DFT results

MgTiIrZn (F-43m, no. 216) by r²SCAN → formation energy -0.5 eV per atom
La6GeAs5 (C2/m) by r²SCAN+rVV10 → mean interband ε2 from 800 to 2500 nm 11
Bi4Ti3O12 (I4/mmm) by HSE06 → calculated least direct gap 3.66 eV, calculated band gap with spin-orbit coupling 2.37 eV, calculated least direct gap with spin-orbit coupling 3.17 eV [measured: Bi4Ti3O12 (phase not stated): band gap 3.1 eV]
Hf5Ru6Sb (Immm, no. 71) by r²SCAN → states at the Fermi level 0.42 per eV per atom
MgCo2B6 (Immm, no. 71) by r²SCAN → states at the Fermi level 0.19 per eV per atom
Nb2Ni2In (P4_2/mnm, no. 136) by r²SCAN → volume 15 Å³ per atom
La5Au3Al17 (I4mm, no. 107) by r²SCAN → unscreened plasma energy of free electrons 2.16 eV, least unscreened plasma energy over polarisations 1.72 eV, lowest plasmon 13.32 eV, plasmonic quality −ε1/ε2 at 633 nm 0.13, sunlight absorbed by an opaque piece 37 %, daylight through a 10 nm film 19 %
NbPtGe (Pnma, no. 62) by r²SCAN → mean interband ε2 from 800 to 2500 nm 29